Simulation summary

Calculations on an In atom (bonded to 6 O; 2.73 Å from the defect) at interstitial H (charge -1; as a hydroxyl; nearest metals In at 2.5 Å, Ga at 2.6 Å, In at 2.6 Å, In at 2.7 Å and In at 3.3 Å) in amorphous In-Ga-O with In:Ga = 2:1 with HSE06 on r2SCAN geometries (remark: such values missed their lab check, which had only other elements; a learned potential made the glass; metals trap two of the electrons, and in HSE06 such forms are almost never as stable as charge +1) yield a ¹¹⁵In quadrupole coupling C_Q (eQV_zz/h) of -297 MHz.
Calculations on gaseous GaCl(hfac) (name: chloro(hexafluoroacetylacetonato)gallium) with ωB97M-V//ωB97X-D3(BJ) (remark: not checked against measurements) yield an AIE of 7.28 eV.
Calculations on Mo-site Li (LiMo) in hexagonal MoP (P-6m2, #187) with r2SCAN yield a partial charge on lithium from Bader analysis of 0.86 e, a magnetic moment on the Li atom of 0 μB, a trace of the relaxation volume tensor of 1.5 Å^3, a minimum Li-P distance of 2.49 angstrom and a minimum Li-Mo distance of 3.16 angstrom.
Calculations on F-doped InGaZnO4 (R3m, 1% of O sites, 4.9×10²⁰ cm⁻³) (Ga, Zn in separate layers, ordered array of neutral dopants, site adjacent to 1 Ga and 3 Zn atoms, undoped-host r2SCAN cell, site point group 3m, SOC off) with r2SCAN (remark: the same calculation in HSE06 missed its lab check; another form is close in energy, and other methods may prefer it) yield a computed host band gap change from the same number of free electrons alone (jellium countercharge, no dopant atoms) of -0.001 eV, an absorption-edge upshift ΔE (undoped host + jellium, same electron concentration n) of 0.795 eV, an electron effective mass from the plasma frequency (undoped host in jellium, same n) of 0.354 m₀ and an unscreened ħω_p (undoped host, same electron count, jellium background) of 1.38 eV.
With r2SCAN, we obtain for He bound to the Pd vacancy in hexagonal Pd2Si (P-62m, #189) (most favorable of the nonequivalent Pd sites, He surrounded by 5 Si and 12 Pd atoms) a partial charge on helium from Bader analysis of -0.08 e and a Bader atomic volume of helium of 6.1 Å^3.
Calculations on the reaction HF* → F* + H* on Si-terminated C54-TiSi2(111) precovered with 15.4 F per nm² (1.36 nm² cell) with rev-vdW-DF2 (remark: this method missed its lab check on clean surfaces' barriers; the layer has a lower arrangement that the search missed; the surface itself rearranges; counts from the reactant's rearranged layer; may include a further rebuilding of the surface) yield an E_TS − E(gas-phase reactant) of 0.27 eV and a ΔE_a,app (covered − clean), with gas-phase reference states of 0.20 eV.
Calculations on the reaction O-SiH(NMe2)2* + NH3 → O-Si(NH2)(NMe2)2* + H2 (co-reactant's ligand exchange; following O-H* + SiH(NMe2)3 → O-SiH(NMe2)2* + HNMe2; the grafted Si is bonded to one O of the surface) on α-cristobalite SiO2(101) at a hydroxyl coverage of 4.9 nm⁻² (one OH per silanol Si) (computational cell spanning 1.63 nm^2) with r2SCAN+rVV10 yield a Si–N interatomic distance for the new bond in the product structure of 1.74 angstrom and a H–O interatomic distance for the new bond in the product structure of 0.99 angstrom.
With RPBE//rev-vdW-DF2, we obtain for the reaction MoOI3* → MoOI2* + I* on Mo/Si-terminated tetragonal MoSi2(110) (remark: this method puts whole depositions too far uphill) a ΔE_r (each adsorbed species calculated separately) of 0.14 eV.
Calculations on gaseous Ti(C5Me5)(OMe) (name: methoxo(pentamethylcyclopentadienyl)titanium) with binary-encounter-Bethe (BEB) theory on G0W0 levels//ωB97X-D3(BJ) (remark: not checked against measurements) yield a Maxwellian-averaged ionization rate coefficient at an electron temperature of 2 eV of 2.3e-15 m³/s, a Maxwellian-averaged ionization rate coefficient at an electron temperature of 3 eV of 1.2e-14 m³/s, a Maxwellian-averaged ionization rate coefficient at an electron temperature of 5 eV of 6.1e-14 m³/s and a Maxwellian-averaged ionization rate coefficient at an electron temperature of 10 eV of 2.8e-13 m³/s.
Calculations on Ge–Si bond oxidation by aqueous H2O2/HF in the Ge(SiH3)3-SiH3 cluster model of SiGe (stepwise oxidation mechanism, with 3 additional explicit waters, etchant as a preformed complex at 1 M) with LC-ωPBE-D3(BJ)/SMD//B3LYP-D4 (remark: this method missed its lab check) yield a G_rel of the reactant complex (RC) at 25 °C, with the infinitely separated reactants set to zero of 24.8 kJ/mol, a ΔG(INT) vs. separated reactants (bond intact, 25 °C) of 109.7 kJ/mol, a Gibbs energy of the second transition state relative to the separated reactants (Ge-O forms, Ge-Si breaks, O-O breaks and 2 H transfers, 25 °C) of 135.2 kJ/mol and a G_rel of the product complex (25 °C, reference: infinitely separated reactants) of -384.0 kJ/mol.
Calculations on a bilayer of GaSe-type Ga2SSe (Se-Ga-Ga-S from the bottom) on ZrS2 sliding from AbC AbbA to AbC BccB stacking (bottom-up stacking notation, uppercase anions, strained into a commensurate 1×1 cell) with r2SCAN+rVV10 (remark: not checked against measurements; the shear stress is rough) yield a peak interlayer shear stress (out of AbC AbbA stacking) of 360 MPa.
With binary-encounter-Bethe (BEB) theory on G0W0 levels//ωB97X-D3(BJ), we obtain for gaseous MoH2Cl2 (name: dichlorodihydridomolybdenum) (remark: not checked against measurements) a Maxwellian-averaged ionization rate coefficient at an electron temperature of 2 eV of 3e-16 m³/s, a Maxwellian-averaged ionization rate coefficient at an electron temperature of 3 eV of 2.7e-15 m³/s, a Maxwellian-averaged ionization rate coefficient at an electron temperature of 5 eV of 1.8e-14 m³/s and a Maxwellian-averaged ionization rate coefficient at an electron temperature of 10 eV of 9.5e-14 m³/s.
Calculations on gaseous CrCp (name: (cyclopentadienyl)chromium) with PBE0-D3(BJ)//ωB97X-D3(BJ) yield an electron affinity (adiabatic) of 0.94 eV.
With r2SCAN, we obtain for Zn2SnO4 (P4122) with Ga on 12.5% of the Zn sites (3.1×10²¹ cm⁻³) (periodic array of neutral dopants, site beside 6 O, at the undoped r2SCAN lattice, site symmetry 2, no spin-orbit coupling) (remark: not checked against measurements; another form is close in energy, and other methods may prefer it) a Fermi level relative to the conduction band minimum in the rigid-band model of the undoped host with the same number of electrons of 1.912 eV and a DOS(E_F) of the pristine host under equivalent rigid-band electron doping of 3.6e+21 per eV per cm³.
Calculations on Pt on Hf's site in HfZrO4 (P21) (an ordered alloy, in the growth that favours it most, with chemical potentials relative to the elements of 0 eV for Pt and -9.21 eV for Hf) with r2SCAN with HSE06 band edges + a polaron self-interaction correction (remark: not checked against measurements) yield a defect formation energy at the valence band maximum (q = +1) of 0.22 eV.
With HSE06, we obtain for Zn-site Sn (SnZn) in orthorhombic ordered Mg0.5Zn0.5O (Pmc2_1, #26) (ordered phase of the alloy) (remark: a charge may not be stable) a ZPL for capture of a valence-band hole (initial charge state +1) of 2.86 eV, a lattice reorganization energy λ (h⁺ capture, initial q = +1) of 0.98 eV, an average phonon energy for hole capture in charge state +1 of 72 meV, a lower-bound estimate of the Huang–Rhys parameter S for hole trapping in charge state +1 of 13.6, a classical nonradiative hole-trapping barrier (defect charge +1 before capture) of 0.90 eV and a PL band maximum ħω_max for radiative capture of a VBM hole in charge state +1 of 1.88 eV.
Calculations on vacancy-assisted Re migration in cubic ScAl3 (Pm-3m, #221) (occupying the Al lattice site, associated with a missing Al atom) with PBEsol on r2SCAN geometries (remark: the same calculation in r2SCAN missed its lab check) yield an activation energy of diffusion at a fixed vacancy concentration of 2.33 eV.
Calculations on the Mg–La complex (MgHf–LaHf) in ferroelectric orthorhombic HfO2 (lowest-energy configuration for each charge state) with HSE06 (remark: the pair may not be bound; not checked against measurements) yield an ε(-1/-3) − E_VBM at ΔV/V = -1.5% (hydrostatic) of 1.810 eV, an ε(-1/-3) − E_VBM at ΔV/V = +1.5% (hydrostatic) of 1.719 eV, a defect level E(-1/-3) − E_v, (001) biaxial strain of -2% of 1.861 eV, a defect level E(-1/-3) − E_v, (001) biaxial strain of +2% of 1.662 eV, a CTL (-1/-3) referenced to the valence band edge at -1% strain, uniaxial loading along [100] of 1.744 eV and a CTL (-1/-3) referenced to the valence band edge at +1% strain, uniaxial loading along [100] of 1.778 eV.
With PBEsol on HSE06 geometries, we obtain for Y on La's site next to Y on La's site in hexagonal La2O3 (P-3m1) (charge +1, spin 1/2, about Cs symmetry, nucleus: La with 7 O at 2.31 to 3.07 Å, 3.07 Å from the atom with the most spin, mean of 2 alike) (remark: the isotropic part lacks core polarization) a ¹³⁹La isotropic hyperfine coupling constant of -6.00 MHz and a b(¹³⁹La) (A∥ = a_iso + 2b) of 3.93 MHz.
Calculations on a B atom (bonded to 3 F, and to N of the surface) of intact adsorbed BF3 on bare cubic TaN(100), distorted (coverage 0.65 per nm²) with r2SCAN ΔSCF on r2SCAN+rVV10 geometries (remark: not checked against measurements; the thin slab distorts; the surface is metastable, as it has a lower form; the slab is probably too thin, so it may be 0.4 eV off) yield a shift in B 1s core ionisation energy (binding energy plus adsorbate-free surface work function) relative to boron attached to 3 F in BF3 gas of -5.30 eV, a boron 1s chemical shift (initial-state part, relative to boron bonded to 3 F in BF3 vapour, after adding the work function of the surface without adsorbates) of -1.43 eV and a final-state (FS) term of the B 1s CLS (ref. B bound to 3 F in BF3 gas, adsorbate-free surface WF added) of -3.87 eV.
With PBE0-D3(BJ)/SMD//B3LYP-D4, we obtain for the aqueous cleavage of the Si-O bond of Si(OH)3-OH by F⁻ (1 further explicit water, etchant at 1 mol/L, associative path) (remark: this method missed its lab check; with so few waters the separated reactants lie too high, so the etchant seems too reactive) a G_rel of the reactant complex (RC) at 25 °C, with the infinitely separated reactants set to zero of -18.5 kJ/mol, a Gibbs free energy of the first transition state (Si-F bond formation) relative to the separated reactants at 25 °C of 6.9 kJ/mol, a G(adduct intermediate) − G(separated reactants) at 25 °C of -6.2 kJ/mol, a relative Gibbs energy of TS2 (Si-O cleavage and H transfer, 25 °C, separated reactants = 0) of 43.3 kJ/mol and a G_rel of the product complex (25 °C, reference: infinitely separated reactants) of -5.9 kJ/mol.
Calculations on La,F-codoped polar orthorhombic Hf0.5Zr0.5O2 (Pca2₁) with La on 3.12% of cation sites and F on 1.56% of anion sites (σ = 0, Zr16Hf15LaO63F SQS (one configuration), lowest path found for P reversal of 32 f.u., no constraint on the path) with HSE06 on r2SCAN+rVV10 geometries (remark: not checked against measurements) yield a ferroelectric switching energy barrier of 57.0 meV per formula unit.
With rev-vdW-DF2, we obtain for the dissociation of adsorbed SiH3CH3 into adsorbed SiH2CH3 and adsorbed H on the Si-terminated (011) surface of MnP-type RhSi (b < a < c setting) precovered with 8.8 Cl per nm² (periodic surface cell of 1.58 square nanometres) (remark: this method missed its lab check on clean surfaces' barriers) an activation energy of the reverse reaction from the separately adsorbed products of 0.92 eV and an E_TS − E(gas-phase reactant) of -0.26 eV.
With PBEsol on r2SCAN+rVV10 geometries, we obtain for a perovskite-type SrTiO3/CaTiO3 superlattice with (001) interfaces (3/1 SL, zero-stress cell, space group 26 (Pmc2₁), pseudocubic frame, a ≤ b) (remark: this method missed its lab check) an electronic dielectric constant along a of 6.12, a bb component of the electronic dielectric tensor of 6.12 and a c-axis electronic dielectric constant of 6.22.